First-principles data

With PBE0-D3(BJ), we obtain for gaseous NbBr5 a shortest Nb-Br distance (centre to ligand) of 2.417 Å, a longest Nb-Br distance (centre to ligand) of 2.468 Å, an intrinsic atomic orbital charge on the central Nb of 1.08 e and a Bader charge on the central Nb of 2.16 e.